gas-phase dissociative ionization e⁻ + YH(NHMe)2 → YH(NHMe) + NHMe⁺ (rearranged) + 2 e⁻; PBE0-D3(BJ)//ωB97X-D3(BJ) (remark: not checked against measurements); thermochemical onset at 0 K: 9.86 eV
gas-phase dissociative electron attachment e⁻ + TaCl(OEt) → Ta(OEt)⁻ + Cl; r²SCAN-D4//ωB97X-D3(BJ) (remark: not checked against measurements; a ground state's spin is unsure); thermochemical onset at 0 K: 5.18 eV
formation of the Ir(PF3)4⁺/H⁻ ion pair in electron collisions with free IrH(PF3)4 molecules; r²SCAN-D4//ωB97X-D3(BJ) (remark: not checked against measurements); thermochemical onset at 0 K: 9.84 eV
fragmentation of an isolated MnO(OH) molecule into MnO⁻ and OH upon electron attachment; CCSD(T)//ωB97X-D3(BJ) (remark: not checked against measurements; spin-contaminated); thermochemical onset at 0 K: 2.37 eV